{"compound": "VRuAs", "space_group": "F-43m", "method": "HSE06", "calculated least direct gap [eV]": 1.93, "calculated band gap with spin-orbit coupling [eV]": 1.15}
{"compound": "RbSrZnF6", "space_group": "Imma, no. 74", "method": "HSE06", "calculated least direct gap [eV]": 1.98}
{"compound": "Mn5V2O8(OH)4", "space_group": "C2/m", "method": "HSE06", "calculated least direct gap [eV]": 2.96}
{"compound": "LiAgInF6", "space_group": "P42nm, no. 102", "method": "r²SCAN", "calculated least direct gap [eV]": 0.82}
{"compound": "CsRbMgF4", "space_group": "I4mm, no. 107", "method": "HSE06", "calculated least direct gap [eV]": 8.47, "calculated band gap with spin-orbit coupling [eV]": 8.18}
{"compound": "TlMnCl4", "space_group": "Cccm, no. 66", "method": "r2SCAN+U+rVV10", "calculated least direct gap [eV]": 0.64, "calculated band gap with spin-orbit coupling [eV]": 0.62}
{"compound": "Fe2VO4", "space_group": "C2/m, no. 12", "method": "HSE06", "calculated least direct gap [eV]": 2.31}
{"compound": "Ra2CaUO6", "space_group": "C2/m, no. 12", "method": "r²SCAN", "calculated least direct gap [eV]": 2.47, "calculated band gap with spin-orbit coupling [eV]": 2.13}